DFT results

r²SCAN run on amorphous In-Ga oxide (In:Ga = 3:1), In atom (bonded to 5 O and 1 H; to 5 O without the defect; 2.26 Å from the defect) at an O vacancy holding one H (charge +1; as H on metal; the missing O was bonded to 4 In; nearest metals In at 2.2 Å, In at 2.3 Å, In at 2.3 Å, In at 2.4 Å and In at 3.6 Å) (remark: not checked against measurements; a learned potential made the glass; without the cell's charged background, about 0.2 eV higher per unit of positive charge; with the core hole its sign may differ) finished: initial-state In 1s binding-energy shift (relative to its element's mean in the defect-free film) = 0.02 eV, initial-state In 1s binding-energy shift (relative to the same atom without the defect) = -0.10 eV
r²SCAN run on amorphous indium-zinc oxide (2:1 In:Zn), In atom (bonded to 5 O; 3.58 Å from the defect) at an O vacancy with one H 3.1 Å away (charge -1; as H on metal; the missing O was bonded to 3 In; the metals nearest to the vacant site are In at 1.5 Å, In at 2.1 Å, In at 2.4 Å, Zn at 2.4 Å and In at 3.6 Å) (remark: not checked against measurements; a learned potential made the glass; it may ionize in a larger cell; metals trap two of the electrons, and in HSE06 such forms are almost never as stable as charge +1; includes a lasting rearrangement of the glass; without the cell's charged background, about 0.2 eV higher per unit of positive charge; with the core hole its sign may differ) finished: initial-state In 1s binding-energy shift (relative to its element's mean in the defect-free film) = 0.30 eV, initial-state In 1s binding-energy shift (relative to the same atom without the defect) = 0.06 eV
r²SCAN run on amorphous In-Ga-Zn-O (In:Ga:Zn = 4:1:1), In atom (bonded to 6 O; 3.91 Å from the defect) at an O vacancy holding two H (charge +2; as one H on metal and a hydroxyl; the missing O was bonded to 4 In; nearest metals In at 2.1 Å, In at 2.3 Å, In at 2.5 Å, In at 2.6 Å and Ga at 3.3 Å) (remark: not checked against measurements; a learned potential made the glass; without the cell's charged background, about 0.2 eV higher per unit of positive charge; with the core hole its sign may differ) finished: initial-state In 1s binding-energy shift (relative to its element's mean in the defect-free film) = 0.52 eV, initial-state In 1s binding-energy shift (relative to the same atom without the defect) = 0.27 eV
r²SCAN run on amorphous In-Ga-Zn-O (In:Ga:Zn = 1:2:1), In atom (bonded to 6 O; 3.78 Å from the defect) at interstitial H (charge -1; as H on metal; nearest metals Zn at 1.7 Å, Ga at 1.9 Å, Zn at 2.4 Å, Ga at 2.5 Å and In at 3.4 Å) (remark: not checked against measurements; a learned potential made the glass; usually not the lowest form at this charge; without the cell's charged background, about 0.2 eV higher per unit of positive charge; with the core hole its sign may differ) finished: initial-state In 1s binding-energy shift (relative to its element's mean in the defect-free film) = -0.34 eV, initial-state In 1s binding-energy shift (relative to the same atom without the defect) = -0.03 eV
r²SCAN run on amorphous In-Ga-Zn-O (In:Ga:Zn = 2:3:1), In atom (with a share of the trapped electrons; neighbours O at 2.09, 2.24 and 2.26 Å; nearest metal Zn at 2.54 Å; 1.81 Å from the defect) at an O vacancy (charge 0; the missing O was bonded to 2 In, 1 Ga and 1 Zn; nearest metals Zn at 1.4 Å, In at 1.8 Å, In at 2.3 Å, Ga at 2.7 Å and Ga at 3.8 Å) (remark: not checked against measurements; a learned potential made the glass; with the core hole its sign may differ) finished: initial-state In 1s binding-energy shift (relative to its element's mean in the defect-free film) = 0.20 eV, initial-state In 1s binding-energy shift (relative to the same atom without the defect) = 0.00 eV
r²SCAN run on amorphous In-Ga-Zn oxide (In:Ga:Zn = 2:1:2), In atom (bonded to 5 O; 3.59 Å from the defect) at an O vacancy (charge 0; the missing O was bonded to 1 Ga and 3 Zn; nearest metals Zn at 1.2 Å, Ga at 1.9 Å, Zn at 2.3 Å, Zn at 2.6 Å and Zn at 3.6 Å) (remark: not checked against measurements; a learned potential made the glass; with the core hole its sign may differ) finished: initial-state In 1s binding-energy shift (relative to its element's mean in the defect-free film) = 0.14 eV, initial-state In 1s binding-energy shift (relative to the same atom without the defect) = -0.10 eV
r²SCAN run on amorphous In-Ga-Zn oxide (In:Ga:Zn = 3:1:1), In atom (bonded to 6 O; 3.29 Å from the defect) at interstitial H (charge -1; as a hydroxyl; nearest metals In at 2.4 Å, In at 2.7 Å, In at 2.7 Å, In at 3.0 Å and Ga at 3.2 Å) (remark: not checked against measurements; a learned potential made the glass; the structure isn't a minimum in HSE06; it may ionize in a larger cell; metals trap two of the electrons, and in HSE06 such forms are almost never as stable as charge +1; without the cell's charged background, about 0.2 eV higher per unit of positive charge; with the core hole its sign may differ) finished: initial-state In 1s binding-energy shift (relative to its element's mean in the defect-free film) = -0.07 eV, initial-state In 1s binding-energy shift (relative to the same atom without the defect) = -0.17 eV
r²SCAN run on amorphous In-Ga-Zn oxide (In:Ga:Zn = 3:2:1), In atom (bonded to 5 O; 3.20 Å from the defect) at an O vacancy (charge 0; the missing O was bonded to 3 In and 1 Zn; nearest metals In at 1.9 Å, Zn at 1.9 Å, In at 2.1 Å, In at 3.2 Å and Zn at 3.5 Å) (remark: not checked against measurements; a learned potential made the glass; it may ionize in a larger cell; with the core hole its sign may differ) finished: initial-state In 1s binding-energy shift (relative to its element's mean in the defect-free film) = 0.71 eV, initial-state In 1s binding-energy shift (relative to the same atom without the defect) = 0.31 eV
r²SCAN run on amorphous indium-zinc oxide (5:1 In:Zn), In atom (bonded to 6 O; 3.26 Å from the defect) at interstitial H (charge -1; as a hydroxyl; nearest metals Zn at 2.5 Å, In at 2.7 Å, In at 2.9 Å, In at 2.9 Å and In at 3.1 Å) (remark: not checked against measurements; a learned potential made the glass; it may ionize in a larger cell; metals trap two of the electrons, and in HSE06 such forms are almost never as stable as charge +1; includes a lasting rearrangement of the glass; without the cell's charged background, about 0.2 eV higher per unit of positive charge; with the core hole its sign may differ) finished: initial-state In 1s binding-energy shift (relative to its element's mean in the defect-free film) = -0.30 eV, initial-state In 1s binding-energy shift (relative to the same atom without the defect) = 0.09 eV
r²SCAN run on amorphous indium-zinc oxide (1:1 In:Zn), In atom (bonded to 6 O; 2.64 Å from the defect) at interstitial H (charge +1; as a hydroxyl; nearest metals Zn at 2.5 Å, Zn at 2.6 Å, Zn at 2.6 Å, In at 2.6 Å and In at 2.8 Å) (remark: not checked against measurements; a learned potential made the glass; without the cell's charged background, about 0.2 eV higher per unit of positive charge; with the core hole its sign may differ) finished: initial-state In 1s binding-energy shift (relative to its element's mean in the defect-free film) = -0.03 eV, initial-state In 1s binding-energy shift (relative to the same atom without the defect) = -0.12 eV
r²SCAN run on amorphous In-Zn oxide (In:Zn = 1:2), In atom (bonded to 5 O; 3.18 Å from the defect) at an O vacancy holding two H (charge +2; as one H on metal and a hydroxyl; the missing O was bonded to 2 In and 1 Zn; nearest metals Zn at 1.9 Å, In at 2.0 Å, In at 2.0 Å, In at 3.2 Å and Zn at 3.9 Å) (remark: not checked against measurements; a learned potential made the glass; without the cell's charged background, about 0.2 eV higher per unit of positive charge; with the core hole its sign may differ) finished: initial-state In 1s binding-energy shift (relative to its element's mean in the defect-free film) = -0.14 eV, initial-state In 1s binding-energy shift (relative to the same atom without the defect) = -0.16 eV
r²SCAN run on amorphous indium-zinc oxide (1:3 In:Zn), In atom (bonded to 5 O; 3.29 Å from the defect) at interstitial H (charge +1; as a hydroxyl; nearest metals Zn at 2.3 Å, Zn at 2.4 Å, In at 2.7 Å, Zn at 2.9 Å and Zn at 3.2 Å) (remark: not checked against measurements; a learned potential made the glass; includes a lasting rearrangement of the glass; without the cell's charged background, about 0.2 eV higher per unit of positive charge; with the core hole its sign may differ) finished: initial-state In 1s binding-energy shift (relative to its element's mean in the defect-free film) = 0.13 eV, initial-state In 1s binding-energy shift (relative to the same atom without the defect) = -0.02 eV
r²SCAN run on amorphous InGaZnO4 with a low mass density of 5.24 g cm⁻³, In atom (bonded to 6 O and 1 H; to 5 O without the defect; 2.39 Å from the defect) at an O vacancy with one H 4.2 Å away (charge -1; as H on metal; the missing O was bonded to 2 In and 1 Zn; the metals nearest to the vacant site are In at 1.6 Å, In at 1.8 Å, Zn at 2.2 Å, Zn at 2.6 Å and In at 3.4 Å) (remark: not checked against measurements; a learned potential made the glass; metals trap two of the electrons, and in HSE06 such forms are almost never as stable as charge +1; without the cell's charged background, about 0.2 eV higher per unit of positive charge; with the core hole its sign may differ) finished: initial-state In 1s binding-energy shift (relative to its element's mean in the defect-free film) = 0.26 eV, initial-state In 1s binding-energy shift (relative to the same atom without the defect) = 0.11 eV
r²SCAN run on In2O3 in the amorphous phase, In atom (bonded to 6 O; 3.56 Å from the defect) at an O vacancy (charge +2; the missing O was bonded to 3 In; nearest metals In at 2.0 Å, In at 2.1 Å, In at 2.2 Å, In at 3.4 Å and In at 3.6 Å) (remark: not checked against measurements; a learned potential made the glass; without the cell's charged background, about 0.2 eV higher per unit of positive charge; with the core hole its sign may differ) finished: initial-state In 1s binding-energy shift (relative to its element's mean in the defect-free film) = -0.31 eV, initial-state In 1s binding-energy shift (relative to the same atom without the defect) = -0.12 eV
r²SCAN run on amorphous indium-gallium oxide (2:1 In:Ga), In atom (bonded to 6 O; 3.77 Å from the defect) at an O vacancy (charge +2; the missing O was bonded to 2 In and 1 Ga; nearest metals Ga at 1.9 Å, In at 2.5 Å, In at 2.8 Å, In at 3.2 Å and In at 3.6 Å) (remark: not checked against measurements; a learned potential made the glass; includes a lasting rearrangement of the glass; without the cell's charged background, about 0.2 eV higher per unit of positive charge; with the core hole its sign may differ) finished: initial-state In 1s binding-energy shift (relative to its element's mean in the defect-free film) = -0.12 eV, initial-state In 1s binding-energy shift (relative to the same atom without the defect) = -0.03 eV
r²SCAN run on amorphous indium-zinc oxide (1:5 In:Zn), In atom (bonded to 5 O; to 6 O without the defect; 2.42 Å from the defect) at an O vacancy (charge +2; the missing O was bonded to 2 In and 2 Zn; nearest metals Zn at 2.3 Å, Zn at 2.4 Å, In at 2.4 Å, In at 2.7 Å and Zn at 2.9 Å) (remark: not checked against measurements; a learned potential made the glass; without the cell's charged background, about 0.2 eV higher per unit of positive charge; with the core hole its sign may differ) finished: initial-state In 1s binding-energy shift (relative to its element's mean in the defect-free film) = -0.23 eV, initial-state In 1s binding-energy shift (relative to the same atom without the defect) = 0.19 eV
r²SCAN run on amorphous In-Ga-Zn-O (In:Ga:Zn = 2:1:3), In atom (bonded to 6 O; 3.49 Å from the defect) at interstitial H (charge -1; as H on metal; nearest metals Zn at 1.6 Å, Zn at 1.7 Å, Zn at 2.8 Å, Zn at 2.8 Å and Ga at 3.0 Å) (remark: not checked against measurements; a learned potential made the glass; usually not the lowest form at this charge; without the cell's charged background, about 0.2 eV higher per unit of positive charge; with the core hole its sign may differ) finished: initial-state In 1s binding-energy shift (relative to its element's mean in the defect-free film) = 0.04 eV, initial-state In 1s binding-energy shift (relative to the same atom without the defect) = -0.03 eV
r²SCAN run on amorphous In-Ga-Zn oxide (In:Ga:Zn = 10:1:1), In atom (neighbours O at 2.11, 2.17, 2.21 and 2.43 Å; H at 1.74 Å; nearest metal Ga at 3.09 Å; 1.74 Å from the defect) at an O vacancy with one H 2.5 Å away (charge -1; as H on metal; the missing O was bonded to 3 In and 1 Ga; the metals nearest to the vacant site are Ga at 1.6 Å, In at 2.1 Å, In at 2.2 Å, In at 2.4 Å and In at 3.6 Å) (remark: not checked against measurements; a learned potential made the glass; the structure isn't a minimum in HSE06; metals trap two of the electrons, and in HSE06 such forms are almost never as stable as charge +1; without the cell's charged background, about 0.2 eV higher per unit of positive charge; with the core hole its sign may differ) finished: initial-state In 1s binding-energy shift (relative to its element's mean in the defect-free film) = 0.45 eV, initial-state In 1s binding-energy shift (relative to the same atom without the defect) = -0.38 eV
r²SCAN run on amorphous indium-gallium oxide (1:1 In:Ga), In atom (bonded to 4 O; to 5 O without the defect; 2.38 Å from the defect) at an O vacancy (charge +2; the missing O was bonded to 3 In and 1 Ga; nearest metals In at 2.4 Å, In at 2.4 Å, Ga at 2.5 Å, In at 2.6 Å and Ga at 3.1 Å) (remark: not checked against measurements; a learned potential made the glass; includes a lasting rearrangement of the glass; without the cell's charged background, about 0.2 eV higher per unit of positive charge; with the core hole its sign may differ) finished: initial-state In 1s binding-energy shift (relative to its element's mean in the defect-free film) = -0.27 eV, initial-state In 1s binding-energy shift (relative to the same atom without the defect) = 0.40 eV
r²SCAN run on amorphous In-Ga-Zn-O (In:Ga:Zn = 1:1:4), In atom (bonded to 5 O; 3.83 Å from the defect) at an O vacancy (charge +2; the missing O was bonded to 1 In and 3 Zn; nearest metals Zn at 1.8 Å, Zn at 2.0 Å, Zn at 2.2 Å, In at 2.4 Å and Ga at 3.5 Å) (remark: not checked against measurements; a learned potential made the glass; without the cell's charged background, about 0.2 eV higher per unit of positive charge; with the core hole its sign may differ) finished: initial-state In 1s binding-energy shift (relative to its element's mean in the defect-free film) = 0.03 eV, initial-state In 1s binding-energy shift (relative to the same atom without the defect) = -0.10 eV
r²SCAN run on amorphous In-Ga-Zn-O (In:Ga:Zn = 5:1:3), In atom (bonded to 6 O; to 5 O without the defect; 2.56 Å from the defect) at interstitial H (charge -1; as a hydroxyl; nearest metals Zn at 2.6 Å, Zn at 2.6 Å, In at 2.6 Å, In at 2.6 Å and Ga at 2.7 Å) (remark: not checked against measurements; a learned potential made the glass; metals trap two of the electrons, and in HSE06 such forms are almost never as stable as charge +1; includes a lasting rearrangement of the glass; without the cell's charged background, about 0.2 eV higher per unit of positive charge; with the core hole its sign may differ) finished: initial-state In 1s binding-energy shift (relative to its element's mean in the defect-free film) = 0.13 eV, initial-state In 1s binding-energy shift (relative to the same atom without the defect) = -0.19 eV
r²SCAN run on amorphous In-Ga oxide (In:Ga = 1:2), In atom (bonded to 6 O; to 5 O without the defect; 3.27 Å from the defect) at an O vacancy holding one H (charge -1; as H on metal; the missing O was bonded to 1 In and 2 Ga; nearest metals Ga at 1.5 Å, In at 1.6 Å, Ga at 2.3 Å, Ga at 3.3 Å and In at 3.4 Å) (remark: not checked against measurements; a learned potential made the glass; metals trap two of the electrons, and in HSE06 such forms are almost never as stable as charge +1; without the cell's charged background, about 0.2 eV higher per unit of positive charge; with the core hole its sign may differ) finished: initial-state In 1s binding-energy shift (relative to its element's mean in the defect-free film) = 0.72 eV, initial-state In 1s binding-energy shift (relative to the same atom without the defect) = 0.32 eV